DFT results

Calculations on a Zn atom (bonded to 5 O at 1.88 to 2.24 Å) in a-InGaZnO4 (cooling rate 270 K/ps) (non-defective cell, melt-quench realization 1) with DFT-r2SCAN (remark: such values missed their lab check; a learned potential made the glass) yield a ⁶⁷Zn NQCC (C_Q) of -23.3 MHz and a quadrupolar asymmetry parameter ηQ of 0.55.